- MoK2Br4Cl2 (space group C2/m): r2SCAN+U+rVV10 Bader volume averaged over K sites 22.0 Å3, Bader volume averaged over Mo sites 13.1 Å3, Bader volume averaged over Br sites 35.9 Å3, Bader volume averaged over Cl sites 30.0 Å3
- Ho4CoCd (space group F-43m): r2SCAN meta-GGA Bader volume averaged over Ho sites 22.1 Å3, Bader volume averaged over Co sites 26.6 Å3, Bader volume averaged over Cd sites 30.6 Å3
- LaNiCu (space group C2/m): r2SCAN meta-GGA Bader volume averaged over La sites 22.5 Å3, Bader volume averaged over Ni sites 16.9 Å3, Bader volume averaged over Cu sites 17.7 Å3
- SmPtGe (space group Pmmn): r2SCAN meta-GGA Bader volume averaged over Sm sites 17.6 Å3, Bader volume averaged over Pt sites 24.5 Å3, Bader volume averaged over Ge sites 18.4 Å3
- RhPtSrO6 (space group P312): r2SCAN meta-GGA Bader volume averaged over Sr sites 17.7 Å3, Bader volume averaged over Pt sites 12.1 Å3, Bader volume averaged over Rh sites 10.3 Å3, Bader volume averaged over O sites 14.2 Å3
- hexagonal NbSi2: r2SCAN meta-GGA Bader volume averaged over Nb sites 13.7 Å3, Bader volume averaged over Si sites 15.0 Å3
- Ca4Al2Si2O11 (space group C2): r2SCAN meta-GGA Bader volume averaged over Ca sites 11.3 Å3, Bader volume averaged over Al sites 3.1 Å3, Bader volume averaged over Si sites 2.7 Å3, Bader volume averaged over O sites 13.5 Å3
- Li4Yb(BO3)2 (space group Pnnm): r2SCAN meta-GGA Bader volume averaged over Li sites 3.0 Å3, Bader volume averaged over Yb sites 14.5 Å3, Bader volume averaged over B sites 1.7 Å3, Bader volume averaged over O sites 16.7 Å3
- Ca2SrBa (space group P4mm): r2SCAN meta-GGA Bader volume averaged over Ba sites 49.1 Å3, Bader volume averaged over Sr sites 48.4 Å3, Bader volume averaged over Ca sites 55.2 Å3
- Ag3Ba4 (space group R-3m): r2SCAN meta-GGA Bader volume averaged over Ba sites 34.7 Å3, Bader volume averaged over Ag sites 44.2 Å3
- Co4ZrCaP4 (space group P4/mmm): r2SCAN meta-GGA Bader volume averaged over Ca sites 11.7 Å3, Bader volume averaged over Zr sites 13.2 Å3, Bader volume averaged over Co sites 11.1 Å3, Bader volume averaged over P sites 15.9 Å3
- Ni2GdSiH (space group Cmcm): r2SCAN meta-GGA Bader volume averaged over Gd sites 16.3 Å3, Bader volume averaged over Ni sites 13.6 Å3, Bader volume averaged over Si sites 14.2 Å3, Bader volume averaged over H sites 5.7 Å3